Calculated properties

formula; system; functional; remark; log10 of the per-bond transition state theory rate in s⁻¹ at 80 °C in 1 M etchant
the aqueous cleavage of the Ge-Ge bond of Ge(GeH3)(OH)2-GeH3 (a cluster model of germanium) by HF; 3 further explicit waters, etchant at 1 mol/L, associative path; ωB97M-V/C-PCM//B3LYP-D4; "this method missed its lab check; the change with temperature is unreliable; ωB97M-V's barriers for Ge and SiGe are far above those from measured etch rates"; -8.4